Computed values

compound	space group	system	functional	result	experiment
Bi$_{2}$S$_{3}$ (bismuth sulphide)	C2/m, No. 12	-	HSE06@PBE	calculated bandgap energy 1.36 eV	Bi2S3 (Pnma): band gap = 1.3 eV (direct)
SnSeS	Imma, No. 74	(110)-oriented surface, 10.8 Å thin film	DFT-LDA	electron affinity 5.58 eV	-